DFT results

r2SCAN meta-GGA predicts that tetragonal Mn1 Ni9 Ta2 in P4/mmm has a DOS(E_F) of 0.17 per eV per atom.
r²SCAN+rVV10 gives rhombohedral Cl1 Hg1 In1 S1 in R3m an electron DOS mass m_de of 1.0 m_e, a CB effective density of states at 300 K of 2.6e+19 cm^-3, an energy separation between the two lowest conduction bands of 1.47 eV, a m_h of 0.92 m_e, an effective hole mass for density of states calculations of 3.5 m_e and a N_V (300 K) of 1.6e+20 cm^-3.
r²SCAN+U gives rhombohedral Cs2 F6 K1 W1 in R-3m a formation energy from the elements of -2.87 eV/atom.
r2SCAN meta-GGA gives hexagonal Sn1 Zr2 in P63/mmc a K_0 of 113 GPa.
r²SCAN+U gives monoclinic Co2 F6 Na1 in C2/m a shortest Co–F distance of 1.96 Å and a shortest Na–F distance of 2.32 Å.
HSE06 hybrid DFT gives monoclinic As1 Ba6 S2 Se3 in C2/m a magnitude of the largest As magnetic moment within atomic spheres of 0.58 Bohr magnetons.
HSE06 hybrid DFT gives monoclinic Ac2 O6 Rh1 Zn1 in P21/c a calculated smallest direct gap of 1.58 eV.
r2SCAN meta-GGA predicts that Sc4Zr9Zn11 in Cmmm has a DOS(E_F) of 0.57 per eV per atom.
r2SCAN meta-GGA gives orthorhombic Cu1 Fe1 Y2 in Amm2 a K_0 of 66 GPa.
r2SCAN meta-GGA gives trigonal Mg1 O6 Pt1 Sb1 in P-31c a 5d orbital population per Pt atom (occupied states) of 7.4, a centroid of the occupied Pt 5d PDOS (E_F = 0) of -4.22 eV, a 5s orbital population per Sb atom (occupied states) of 0.7, a centroid of the occupied Sb 5s PDOS (E_F = 0) of -8.15 eV, a 5p orbital population per Sb atom (occupied states) of 1.0 and a centroid of the occupied Sb 5p PDOS (E_F = 0) of -5.20 eV.
r²SCAN+rVV10 predicts that 2H-vanadium(IV) selenide has a 3d orbital population per V atom (occupied states) of 3.8, a VBM-referenced center of mass of the occupied V 3d partial DOS of -2.18 eV, a 4p orbital population per Se atom (occupied states) of 4.4 and a VBM-referenced center of mass of the occupied Se 4p partial DOS of -3.04 eV.
r²SCAN+rVV10 predicts that monoclinic Cd1 Cl5 Ga1 in C2/c has an EFG tensor eigenvalue V_zz for Cd of -10.9 ×10²¹ V/m², an EFG asymmetry parameter η at the Cd site of 0.49, an EFG tensor eigenvalue V_zz for Ga of 1.43 ×10²¹ V/m², an EFG asymmetry parameter η at the Ga site of 0.79, an absolute value of eQV_zz/h at the gallium nucleus of 5.93 MHz and a highest-frequency Ga NQR line of 3.26 MHz.